Computed values

| crystal | symmetry | functional | result |
|---|---|---|---|
| monoclinic ZnCuIr4Sn4 | C2/m | r2SCAN | average distance from Zn to its 6 nearest neighbors 2.668 Å; average distance from Cu to its 6 nearest neighbors 2.671 Å |
| MgZnSiS4 | Imma | r2SCAN | average distance from Zn to its 6 nearest neighbors 2.519 Å |
| monoclinic MgZn2Cl6 | C2/m | r²SCAN+D3(BJ) | average distance from Zn to its 6 nearest neighbors 2.459 Å |
| monoclinic ZnSnSSe | P2/m | r2SCAN | average distance from Zn to its 6 nearest neighbors 2.660 Å |